First-principles data

HBr adsorbed on hydroxylated hexagonal La2O3(0001), with 10.0 OH per nm², coverage 0.83 per nm², intact; r2SCAN+rVV10 (remark: one of several forms of this termination; the surface is metastable, as it has a lower form; at best metastable, as a reacted form is lower in r2SCAN+rVV10); net charge of the adsorbed species by Bader partitioning -0.01 e; ΔE_vac on adsorption -0.06 eV
adsorbed Si2H6 on CH3-terminated amorphous SiO2, with 4.1 CH3 per nm² bonded to surface Si, adsorbed without dissociation, 0.69/nm²; r2SCAN+rVV10 (remark: one small patch, and a learned potential made the glass; some Bader basins are ill defined); net charge of the adsorbed species by Bader partitioning 0.02 e